DFT results

When the reaction Si-C + HCl → Si-Cl + H-C of one molecule with one Si-C bond in SiOCN (amorphous, 11 at% H, model formula Si₄₀O₄₀N₁₈C₁₀H₁₄) (lowest value found among bonds of this type) is calculated with rev-vdW-DF2 on r2SCAN+rVV10 geometries (remark: barely checked against measurements; the glass is a bond-switching model; probably about 0.2 eV too low, to judge by coupled cluster on molecules; includes a lasting rearrangement of the glass; a higher saddle may lie on the way), the transition-state energy relative to the gas-phase molecule and pristine glass is 1.12 eV. We ran DFT-r2SCAN on argon trapped by the iridium vacancy in IrAl (#221) (Ar with 8 Al and 6 Ir neighbors) (remark: the real crystal is probably full of vacancies, unlike this ideal one; rough, from a coarse k-mesh) and found that its relaxation volume is 9.5 Å3. When the reaction Co(iPr-dad)2* → Co(iPr-dad)* + iPr-dad* on Co/Si-terminated CoSi(100) precovered with 5.1 Cl per nm² (1.56 nm² cell, iPr-dad: 1,4-diisopropyl-1,4-diazabutadiene) is calculated with harmonic transition-state theory on RPBE//rev-vdW-DF2 (remark: the barrier may be far too high, as the path may not begin at the reactant's lowest pose; the surface itself rearranges; the layer rearranges into a higher form than its reference, and a lower one may exist; a lower path may have been missed; DFT didn't follow the whole path; may be too fast, as any rise to the separated fragments isn't counted), the decadic logarithm of the reactive sticking coefficient at 300 °C in the absence of blocking by the layer is -45.5. We ran DD-r2SCAN on a Mn-for-Ga substitution complexed with a B-for-Ga substitution (Mn_Ga–B_Ga) in α-GaN (lowest-energy configuration for each charge state) (remark: not checked against measurements) and found that its (0/1+) thermodynamic transition level above the valence band edge is 1.08 eV, its pressure coefficient of the (+1/0) charge transition level with respect to the valence band edge is 10 meV/GPa and its pressure coefficient of the (+1/0) transition level relative to the conduction band, as depth below the CBM is 28 meV/GPa. We ran ωB97M-V/SMD//B3LYP-D4 on Si–Ge bond oxidation in Si(OH)₃-Ge(GeH₃)₃ (SiGe model cluster) by aqueous HO₂⁻ (1 M etchant, +3 explicit H2O, multi-step oxidation) (remark: this method missed its lab check; a structure keeps a stray imaginary mode) and found that its electronic energy of the reactant complex relative to the isolated reactants is -87.7 kJ mol⁻¹. We ran r2SCAN-D4//ωB97X-D3(BJ) on gas-phase NH₃ activation by Ru(CH₂CHCH₂)₂ through oxidative addition to yield RuH(CH₂CHCH₂)₂(NH₂) (remark: the same calculation in ωB97M-V missed its lab check on transition metals' reaction enthalpies) and found that its ΔrH(298 K) is -67.8 kJ mol⁻¹. When an O atom (in C4H14N2OZr; bonded to H and Zr; accepting an H bond from O, donating an H bond to O) of the adsorbed product of the step O-Zr(NMe2)3* + H2O → O-Zr(NMe2)2(OH)* + HNMe2 (earlier: Zr(NMe2)4 binds at O-H and loses NMe2 as HNMe2) on amorphous Ta₂O₅ bearing 4.7 OH groups per square nanometer (θ = 0.79 nm⁻²) is calculated with r2SCAN ΔSCF on r2SCAN+rVV10 geometries (remark: its lab check passed, but had no case like this; one small patch, and a learned potential made the glass; the surface is metastable, as it has a lower form; one NMe2 had taken a further hydrogen beforehand, which the equation doesn't show; the product may have lower forms), the EB(O 1s) (adsorbate-free surface E_vac = 0, calibrated to one experimental line) is 536.02 eV, the ΔBE(O 1s) vs. the substrate peak is 0.79 eV, the O 1s initial-state shift vs. the substrate line is -0.10 eV and the screening component of the substrate-referenced oxygen 1s binding-energy shift is 0.89 eV. When Ti_Ru substitutional defect in amorphous Ru₇₂B₂₈ (avg. over sites) is calculated with DFT-r2SCAN (remark: a learned potential made the glass), the net Bader charge of Ti is 1.48 e, the atoms-in-molecules (AIM) volume of Ti is 8.6 Å3, the μ(Ti) is 0 μB and the nearest-neighbor distance of Ti is 2.33 Å.